First-principles data

TiTaAl4 [Amm2], (010) surface, 3.9 Å film / LDA / workfunction: 4.39 eV
L10 NiFe, (1 1 0) surface, d$_{slab}$ = 3.6 Å / vdW-DF2 / workfunction: 4.37 eV
CrSeTe [P3m1, trigonal], nanosheet, 3L / vdW-DF-cx (remark: doubtful) / workfunction: 5.16 eV
ordered In$_{0.5}$Ga$_{0.5}$Bi, film, in (001) orientation,, approx. thickness 15 Å, Sb instead of the outermost Bi / r²SCAN / workfunction: 4.98 eV